First-principles data

Compound & Symmetry & System & Method & Calculated band gap [eV] \\
\hline
HfCu$_2$Tl$_2$Se$_4$ & #12 & (010) face, 3.8 Å film & HSE06 & 2.06 \\
RhSrKH$_6$ & #216 & (110) face, 10.8 Å film & HSE06 & 4.25 \\
BaSr5O6 & C2/m & (010) surface, 5.5 Å film & HSE06 & 1.87 \\
CoLiNa$_2$H$_6$ & #225 & (110) face, 9.9 Å film & HSE06 & 4.19 \\